Cu4Zn8Sn in C2/m, neutral Sn-on-Cu antisite defect (SnCu), 26 atoms/cell by r2SCAN+D3(BJ) → average DOS within approximately ±0.4 eV of the Fermi level 0.295 states/eV per atom
V5Se2S2 in C2/m by DFT (LDA) → average DOS within approximately ±0.4 eV of the Fermi level 0.717 states/eV per atom
MgY6Ru5 in Immm by hybrid DFT (HSE06) → average DOS within approximately ±0.4 eV of the Fermi level 0.454 states/eV per atom
TaNbMoRh in F-43m by MS-B86bl → average DOS within approximately ±0.4 eV of the Fermi level 0.876 states/eV per atom